InGaSb2 (I-42d), (110) surface, 6.7 Å film by HSE -> computed direct band gap 1.006 eV; vs experimental value: bulk Ga0.5In0.5Sb (alloy, F-43m): band gap 0.34 eV
CsAcS$_2$ (R$\bar{3}$m) by HSE -> computed direct band gap 3.713 eV
RbY2TlS4 (P-6m2), (11-20) surface, 4.0 Å film by HSE -> computed direct band gap 3.737 eV
Sr$_2$Zn$_3$O$_5$, (010) surface slab, film thickness ~8 Å, plane indexed on the ordered lattice, Cd replacing the outermost Zn atoms by vdW-DF-cx -> computed direct band gap 1.451 eV
KAuSe (Cmcm) by HSE -> computed direct band gap 2.974 eV
Sn4GeTe5 (I4) by GGA-PBEsol -> computed direct band gap 0.288 eV
Ta$_2$RuNiSi$_2$(11$\bar{2}$0) surface (R3m), 8.1 Å thick film by HISS -> computed direct band gap 0.186 eV
HgSnSe(11$\bar{2}$0) surface (P3m1), 8.3 Å thick film by r²SCAN -> computed direct band gap 1.240 eV